r2SCAN meta-GGA predicts that coesite (SiO2) (C2/c, monoclinic) (at 300 K) has a phonon frequency below which 50% of the heat is carried for a grain size of 100 nm of 123 cm-1 and a phonon frequency below which 90% of the heat is carried for a grain size of 100 nm of 404 cm-1.